DFT results

r²SCAN gives tetragonal Al<sub>8</sub>As<sub>2</sub>CsOs<sub>8</sub>Ru<sub>8</sub>Ti<sub>6</sub> in P4/mmm a net spin moment of 0.00 μB/atom. r²SCAN predicts that monoclinic tricopper antimonide in P2<sub>1</sub>/c has a net spin moment of 0.00 μB/atom. r²SCAN gives orthorhombic Lu<sub>7</sub>N<sub>16</sub>Zr<sub>8</sub> in Cmcm a net spin moment of 0.00 μB/atom. r2SCAN+rVV10 gives hexagonal As<sub>2</sub>Ca<sub>6</sub>Ga<sub>2</sub>Se<sub>5</sub> in P6<sub>3</sub>/mmc a net spin moment of 0.00 μB/atom. r2SCAN+rVV10 gives tetragonal AlHg<sub>4</sub>Rb<sub>8</sub>Si<sub>2</sub>Te<sub>16</sub>V in P-42m a net spin moment of 0.00 μB/atom. r²SCAN gives orthorhombic Mg<sub>2</sub>Ni<sub>3</sub>Pt in Cmcm (remark: the magnetic order is undecided) a net spin moment of 0.27 μB/atom. r²SCAN gives cubic AsCo<sub>2</sub>Sc in Fm-3m a net spin moment of 0.50 μB/atom. HSE06 gives ilmenite-type zinc metasilicate a net spin moment of 0.00 μB/atom. HSE06 predicts that trigonal Be<sub>15</sub>CaSe<sub>16</sub> in P-3m1 has a net spin moment of 0.00 μB/atom. PBEsol gives rhombohedral KLaTe<sub>4</sub>Th<sub>2</sub> in R-3m a net spin moment of 0.00 μB/atom. r²SCAN gives Cu2CdHfS4 in P-42m a net spin moment of 0.00 μB/atom. r²SCAN predicts that tetragonal lead monoxide in P4/ncc has a net spin moment of 0.00 μB/atom. HSE06+D3 predicts that monoclinic AsBaFSr in P2<sub>1</sub>/c has a net spin moment of 0.00 μB/atom. r²SCAN predicts that NaSc₃Ga₄Zr₂N₁₀ in R3m, no. 160 has a net spin moment of 0.00 μB/atom. r²SCAN gives orthorhombic aluminum monoxycarbide in Pna2<sub>1</sub> a net spin moment of 0.00 μB/atom. r²SCAN gives NaSr3Mn4O12 in P-3m1 a net spin moment of 0.00 μB/atom.